## ordered CaSn0.5Si0.5As2 (space group I-4)
r2SCAN meta-GGA results
calculated density: 4.084 g/cm^3
average nearest-neighbor distance ⟨d_NN⟩: 2.523 angstrom
length of lattice vector a: 6.930 angstrom
length of lattice vector c: 8.918 angstrom
mean distance d_avg of the 4 nearest atoms from the Ca site: 2.959 angstrom

## CsRbS (space group P42/mmc)
DFT (PBEsol) results
calculated lowest direct bandgap: 1.948 eV